First-principles data

Task: estimate the v2-sregTM result for α-Sn.
Answer: density of states within about 0.2 eV of the Fermi level 0.040 states/eV per atom

Q: What does HSE06 give for Mg2ScPd2 (C2/m, monoclinic) (+0.8% uniaxial strain along [001]) (remark: doubtful: the k-mesh, or the interpolation on it, may be too coarse)?
A: The density of states within about 0.2 eV of the Fermi level is 0.331 states/eV per atom.

Task: estimate the r2SCAN+D3(BJ) result for ScPt2Zn3 (P6/mmm).
Answer: density of states within about 0.2 eV of the Fermi level 0.524 states/eV per atom

Task: estimate the PBEsol result for TaRhPt (P6_3/mmc, hexagonal).
Answer: density of states within about 0.2 eV of the Fermi level 0.469 states/eV per atom, shear modulus (Hill average) 80.03 GPa, Young's modulus (Hill average) 219.0 GPa, elastic constant C11 430.2 GPa, elastic constant C12 244.0 GPa and elastic constant C13 169.1 GPa

Q: What does HSE06 give for TiCuZnAl (Pmmm, orthorhombic) (remark: doubtful: it relaxed to a cell whose proportions differ from the given one's by over 8%)?
A: The density of states within about 0.2 eV of the Fermi level is 0.426 states/eV per atom, the mean Fermi velocity is 5.351 10⁵ m/s, the shear modulus (Hill average) is 49.27 GPa, the Young's modulus (Hill average) is 129.3 GPa, the Poisson's ratio (Hill average) is 0.313 and the longitudinal speed of sound in a polycrystal is 5.574 km/s.

Task: estimate the HSE06 result for Ag3InSb2 (I4/mmm) (remark: doubtful).
Answer: density of states within about 0.2 eV of the Fermi level 0.319 states/eV per atom

Task: estimate the r2SCAN result for Nb3AlC (Pm-3m, cubic).
Answer: density of states within about 0.2 eV of the Fermi level 1.276 states/eV per atom

Task: estimate the LDA result for InHf2Ti (P4/mmm, tetragonal).
Answer: density of states within about 0.2 eV of the Fermi level 0.908 states/eV per atom and mean Fermi velocity 3.128 10⁵ m/s

Q: What does r2SCAN give for CrZnSn2O6 (R3)?
A: The density of states within about 0.2 eV of the Fermi level is 0.173 states/eV per atom, the spin polarisation near the Fermi level is 64.71 % and the largest spin moment on one atom is 2.987 μB.

Q: What does HSE12s give for PdCu4 (I4/m, tetragonal)?
A: The density of states within about 0.2 eV of the Fermi level is 0.235 states/eV per atom.

Q: What does PBEsol give for ordered Zr1.5Hf0.5Cu (P4/mmm, tetragonal)?
A: The density of states within about 0.2 eV of the Fermi level is 1.014 states/eV per atom, the shear modulus (Hill average) is 37.64 GPa, the Young's modulus (Hill average) is 102.1 GPa, the elastic constant C11 is 163.2 GPa, the elastic constant C12 is 77.45 GPa and the elastic constant C13 is 110.9 GPa.

Task: estimate the HSE06 result for Heusler TiCu2Al (-3% uniaxial strain along [110]).
Answer: density of states within about 0.2 eV of the Fermi level 0.331 states/eV per atom, mean Fermi velocity 6.294 10⁵ m/s, energy relative to the unstrained cell 5.830 meV/atom and uniaxial stress, positive in tension -4.662 GPa

Task: estimate the HSE06 result for Y2CuAgSn (Amm2) (at 4 GPa).
Answer: density of states within about 0.2 eV of the Fermi level 0.537 states/eV per atom

Q: What does PBEsol give for HfCuGa (P-6m2, hexagonal)?
A: The density of states within about 0.2 eV of the Fermi level is 0.339 states/eV per atom, the shear modulus (Hill average) is 83.66 GPa, the Young's modulus (Hill average) is 209.5 GPa, the elastic constant C11 is 258.0 GPa, the elastic constant C12 is 97.18 GPa and the elastic constant C13 is 94.74 GPa.

Task: estimate the SCAN result for Co2Si2Ge (P-3m1, trigonal) (on the lattice of Co2Ga2Ge).
Answer: density of states within about 0.2 eV of the Fermi level 0.357 states/eV per atom

Q: What does r2SCAN give for MgPd5P (P4/mmm, tetragonal)?
A: The density of states within about 0.2 eV of the Fermi level is 0.284 states/eV per atom.

Task: estimate the LDA result for Mo3Si2 (P4/mbm, tetragonal).
Answer: density of states within about 0.2 eV of the Fermi level 0.604 states/eV per atom

Q: What does PBEsol give for RhAl (P4/mmm, tetragonal)?
A: The density of states within about 0.2 eV of the Fermi level is 0.286 states/eV per atom, the mean Fermi velocity is 5.194 10⁵ m/s, the Drude plasma energy (mean over directions) is 4.936 eV, the resistivity times mean free path, ρλ (mean over directions) is 16.89 10⁻¹⁶ Ω m², the Drude plasma energy (in the basal plane) is 4.912 eV and the Drude plasma energy (along c) is 4.922 eV.

Task: estimate the vdW-DF3-opt1 result for ordered Ba0.75Sr0.25 (P-6m2, hexagonal).
Answer: density of states within about 0.2 eV of the Fermi level 1.480 states/eV per atom

Q: What does LAK give for Ni2AuGa (Fm-3m, cubic)?
A: The density of states within about 0.2 eV of the Fermi level is 0.581 states/eV per atom and the mean Fermi velocity is 5.521 10⁵ m/s.

Task: estimate the SG4 result for In3Se2S2 (C2/m, monoclinic).
Answer: density of states within about 0.2 eV of the Fermi level 0.195 states/eV per atom

Q: What does HSE06 give for Ru3As2 (P-3m1, trigonal)?
A: The density of states within about 0.2 eV of the Fermi level is 0.359 states/eV per atom.

Q: What does WC give for Zn3Al (I4/mmm)?
A: The density of states within about 0.2 eV of the Fermi level is 0.307 states/eV per atom and the mean Fermi velocity is 14.18 10⁵ m/s.

Task: estimate the r2SCAN+SOC result for Ti2CSb (P6_3/mmc, hexagonal).
Answer: density of states within about 0.2 eV of the Fermi level 0.665 states/eV per atom